1. periclase (magnesium oxide), complex of a H interstitial defect and a H interstitial defect, charge 0, C3v symmetry, local vibrational mode: the 3rd highest of 4, mainly a rattling of the whole H2 molecule, 2-fold degenerate: PBEsol at r2SCAN's lattice (remark: the structure may be metastable in r2SCAN; the structure changed as it relaxed) harmonic wavenumber for a supercell of 78 lattice sites with single-k-point sampling 1174 cm^-1
2. polar o-phase (Pca21) Hf0.5Zr0.5O2 (100) film with 8 layers of metal ions and vacuum on both sides, polar axis c, Hf and Zr in alternate planes, with 2 H2O taken up on each face per 26 Å² cell: r2SCAN+rVV10 (remark: not checked against measurements) interlayer spacing between cation layers 7 and 8 (numbered from the positively polarized surface) 2.648 Å
3. gaseous ScFCl2, name: dichlorofluoroscandium: ωB97M-V without VV10//ωB97X-D3(BJ) permanent dipole moment (PDM) 0.40 D
4. nitrogen incorporated in place of oxygen in a low-density amorphous InGaZnO4 network (mass density 5.53 g/cm³), at an O site originally bonded to Ga at 1.87 Å, In at 2.11 Å, In at 2.24 Å, In at 2.42 Å, Fermi level at the conduction band minimum, against ½N2 and ½O2: r²SCAN (remark: a learned potential made the glass; not checked against measurements, and a related check on crystals missed; a single hole may be bound too weakly; one site in one model) formation energy in charge state 0 4.80 eV